Simulation summary

Task: estimate the optB86b-vdW result for Rh2In2Sn in P-3m1 (ε_biax = -3% in the (0001) plane).
Answer: density of states within about 0.2 eV of the Fermi level 0.419 states/eV per atom and mean in-plane stress, positive in tension -5.661 GPa